Computed values

crystal	symmetry	system	method	remark	result
amorphous mixed oxide of indium, gallium and zinc in the atomic proportions 1:4:1	-	O atom (bonded to 1 In, 2 Ga and 1 Zn at 1.89 to 2.20 Å), undefected host, quenched structure no. 3	r²SCAN with semicore states	such values missed their lab check; a learned potential made the glass	¹⁷O C_Q 2.21 MHz
gaseous WOBr2	-	name: dibromooxotungsten	binary-encounter-Bethe (BEB) theory on G0W0 levels//ωB97X-D3(BJ)	not checked against measurements; a ground state's spin is unsure	electron collisional ionisation rate coefficient in a Maxwellian plasma with kT_e = 2 eV 4.5e-16 m³/s; electron collisional ionisation rate coefficient in a Maxwellian plasma with kT_e = 3 eV 3.7e-15 m³/s; electron collisional ionisation rate coefficient in a Maxwellian plasma with kT_e = 5 eV 2.3e-14 m³/s; electron collisional ionisation rate coefficient in a Maxwellian plasma with kT_e = 10 eV 1.1e-13 m³/s
the gas-phase ion-pair formation e⁻ + YCl3(NMe3) → YCl3⁻ + NMe3⁺ + e⁻	-	-	ωB97M-V//ωB97X-D3(BJ)	not checked against measurements	0 K thermochemical limit for the reaction 8.02 eV
RuSi	Pm$\bar{3}$m, no. 221	vacancy-mediated Cr diffusion, on the Si sublattice, in a pair with one Si vacancy	PBEsol on r²SCAN geometries	the same calculation in r2SCAN missed its lab check	Q at fixed vacancy concentration 3.92 eV
baddeleyite-type HfO$_{2}$	-	Li$_{\mathrm{i}}$–Y$_{\mathrm{Hf}}$ pair, charge -1, spin 1/2, about C1 symmetry, nucleus: Li with 5 O at 1.84 to 2.12 Å and 2 Hf at 2.44 to 2.59 Å, part of the defect, 2.44 Å from the atom with the most spin	DD-PBE0 on HSE06 geometries	this charge is never the stable one	⁷Li isotropic hyperfine coupling constant -0.23 MHz; lithium-7 axial hyperfine parameter (A∥ − a$_{iso}$)/2 0.69 MHz; quadrupole coupling constant χ(⁷Li) -0.31 MHz; net unpaired spin inside the atomic Voronoi polyhedron 0.008 electrons
clean tungsten (110) surface	-	ordered monolayer of the phosphonic acid C6H2F5O3P (R-PO(OH)2 → RPO3H* + ½ H2, R = pentafluorophenyl), molecules packed at 4.04 per nm², 2 to a cell	r²SCAN+rVV10 on rev-vdW-DF2 geometries	not checked against measurements	reaction energy per molecule relative to the uncoated surface and gas-phase molecules (negative = favorable) -3.44 eV; φ (uncoated substrate) 5.02 eV
antipolar orthorhombic (Pbca) ZrO2 with La on 6.25% of the cation sites and compensating vacancies on 1.56% of the O sites	-	clamped to the polar phase's (001) plane at +3% biaxial strain, in its own lowest orientation, one quasi-random Zr30La2O63 cell	r²SCAN+rVV10	not checked against measurements	energy referenced to the polar Pca21 film -18.1 meV per formula unit
pristine Ru(0001)	-	one impact of a neutral 25 eV Ar atom, normal incidence, impact line 0.77 Å from a top Ru atom and 1.30 Å from another Ru atom 2.0 Å below the top, slab at 0 K	r²SCAN molecular dynamics	one trajectory, not a mean	E$_{kin}$ of the remaining atoms at the final time step (304 fs) 4.25 eV; rise in the system's potential energy when the run ends at 304 fs 5.61 eV; cumulative energy removed by heat-bath damping at the end of the run (t = 304 fs) 3.76 eV
AlN	-	Zr$_{\mathrm{Al}}$–Y$_{\mathrm{Al}}$ pair, charge 0, spin 1/2, about Cs symmetry, nucleus: Y with 5 N at 2.16 to 2.93 Å, part of the defect, 3.15 Å from the atom with the most spin	HSE06 hybrid DFT	-	net unpaired spin inside the atomic Voronoi polyhedron 0.096 electrons; s-projected spin magnetization within the atom's PAW sphere 0.001 electrons; p-projected spin magnetization within the atom's PAW sphere 0.017 electrons; d contribution to the site's PAW-sphere spin magnetisation 0.082 electrons; f component of the site's PAW-sphere spin magnetisation 0.005 electrons
substitutional P on the Mo site in amorphous Mo$_{2}$C	-	mean of the per-site values	RPBE on r²SCAN geometries	not checked against measurements; a learned potential made the glass; some hops differ from the host atom's; sites were chosen for an easy hop of the host's atom	attractive interaction energy with a neighbouring Mo vacancy (negative if repulsive) -0.04 eV
amorphous GeSe$_{2}$ network	-	one Ne atom, TS geometry at one supercell's bottleneck, centred 2.06 Å from the nearest atom of the empty host, with a closest Ne–Se contact of 2.75 Å	r²SCAN+rVV10	a learned potential made the glass; the top is approximate, as no saddle converged	guest harm. vib. freq. (highest, glass fixed) 200 cm⁻¹; guest harm. vib. freq. (2nd highest, glass fixed) 110 cm⁻¹
intermediate in the gas-phase ligand-exchange reaction RuCl4 + AlI3 → RuCl3I + AlClI2	-	singlet, with both the old and the new bonds	ωB97X-D3(BJ)	spin-contaminated	Hirshfeld partial charge summed over the first reactant's atoms -0.11 e
amorphous oxide of In and Zn in the atomic ratio 1:2	-	In atom (bonded to 5 O and 1 H; to 5 O without the defect; 1.94 Å from the defect) at an O vacancy holding one H (charge +1; as H on metal; the missing O was bonded to 2 In and 2 Zn; nearest metals Zn at 1.9 Å, In at 2.0 Å, Zn at 2.3 Å, In at 2.4 Å and Zn at 3.3 Å)	r2SCAN meta-GGA	not checked against measurements; a learned potential made the glass; without the cell's charged background, about 0.2 eV higher per unit of positive charge; with the core hole its sign may differ	initial-state chemical shift of the In 1s binding energy from its mean in the defect-free film 0.21 eV; In 1s binding energy shift in the initial-state approximation, relative to the same atom without the defect 0.28 eV
amorphous Ga-Zn oxide (Ga:Zn = 1:1)	-	Zn atom (bonded to 4 O; 3.67 Å from the defect) at interstitial H (charge -1; as a hydroxyl; nearest metals Ga at 2.5 Å, Zn at 2.6 Å, Zn at 2.7 Å, Ga at 2.7 Å and Ga at 3.6 Å)	HSE06 on r²SCAN geometries	such values missed their lab check; a learned potential made the glass; metals trap two of the electrons; includes a lasting rearrangement of the glass	⁶⁷Zn quadrupolar coupling constant C_Q -14.6 MHz
H/Ge(110) at a coverage of one H on every top-layer Ge atom	-	etch step (*Ge)(*GeH)2Ge• + CH3Cl(g) → (*Ge)(*GeH)2GeCl + CH3(g) (the dangling bond taking Cl from CH3Cl), 1.36 nm² supercell	transition-state theory on HSE06-D3(BJ)//r²SCAN+rVV10 with a ωB97M-V cluster correction	r2SCAN+rVV10 missed its lab check on barriers; semilocal DFT tends to lower or remove radicals' barriers	base-10 logarithm of the reaction rate in s⁻¹ per unoccupied site, starting from the gaseous reactant at 1 Torr and 25 °C -5.3; base-10 logarithm of the reaction rate in s⁻¹ per unoccupied site, starting from the gaseous reactant at 1 Torr and 250 °C -1.4; base-10 logarithm of the reaction rate in s⁻¹ per unoccupied site, starting from the gaseous reactant at 1 Torr and 600 °C 0.9; log base 10 of the per-second reaction rate constant of the adsorbed species at 25 °C 0.7; log base 10 of the per-second reaction rate constant of the adsorbed species at 250 °C 5.7
GaN	-	N$_{\mathrm{i}}$–Al$_{\mathrm{Ga}}$ pair, charge +2, C1 symmetry, atom: the defect's N, with 1 N and 1 Al as neighbours	r2SCAN meta-GGA	-	single-atom spring constant k$_{max}$ along the stiffest direction with all other atoms clamped 99.1 eV/Å²; intermediate principal value of the onsite force-constant tensor Φ$_{ii}$ (all other atoms clamped) 4.04 eV/Å²; on-site force constant along the softest direction (all other atoms fixed) 2.20 eV/Å²